DFT results

[PET-OMat-S (machine-learned potential)] LaPdAs in F-43m: formation enthalpy = -1.08 eV per atom
[HSE06] TaIrRhZn in I-4m2 (remark: without LO-TO splitting): maximum zone-center phonon frequency (no LO-TO splitting) = 208 cm-1
[PBEsol] Hg2SeS in C2/m, in the Pb2SeS lattice (remark: without LO-TO splitting): maximum zone-center phonon frequency (no LO-TO splitting) = 328 cm-1
[PBEsol] KSrHgP in F-43m: effective mass of electrons = 0.19 m₀
[PBEsol] Zn2ScNO2 in Cmc2_1: lowest optical phonon frequency at Γ (imaginary shown as negative) = 116.5 cm-1, ε_∞ (isotropic average) = 5.189, isotropically averaged refractive index n(λ → ∞) = 2.278
[PBEsol] iridium pernitride in P2_1/c, -0.75% [100] uniaxial strain: lowest optical phonon frequency at Γ (imaginary shown as negative) = 177.5 cm-1
[Stillinger-Weber (force field)] ZnHgTe2 in P3m1, (11-20) in-plane biaxial strain of +3%, no out-of-plane cell relaxation (remark: without LO-TO splitting): maximum zone-center phonon frequency (no LO-TO splitting) = 255 cm-1
[PET-MAD-S 1.6 (machine-learned potential)] Sr2Rh3Zn in R-3m: G_H = 37.67 GPa, polycrystalline Young's modulus (Hill) = 100.1 GPa, elastic stiffness constant C11 = 158.5 GPa, elastic stiffness constant C12 = 75.12 GPa, elastic stiffness constant C13 = 63.00 GPa, elastic stiffness constant C33 = 158.6 GPa
[MACE-MPA-0 (machine-learned potential)] Zn4SSeTe2 in R3m (remark: without LO-TO splitting): maximum zone-center phonon frequency (no LO-TO splitting) = 280 cm-1
[HSE06+D3(BJ)] TiAs2O6Br2 in P-3: atomic volume = 16.3 Å³/atom
[PBEsol] PtPd2Cu in Cmmm: calculated electronic band gap = 0.00 eV
[r²SCAN] BaSrCa3O5 in Cm: formation enthalpy = -3.01 eV per atom
[BEEF-vdW] Sn2SiGe2 in Cm: near-Fermi-level density of states (DOS, window half-width ≈ 0.2 eV) = 0.061 states/eV per atom
[r²SCAN] Sn2Ge5C in Cmm2: atomic volume = 22.4 Å³/atom
[r2SCAN+D4] MgHg2Zn3S6 in P3m1, 1.5 GPa: calculated electronic band gap = 1.31 eV
[r²SCAN] Fe3Al2Sn in P-3m1: net magnetization = 1.00 μB/atom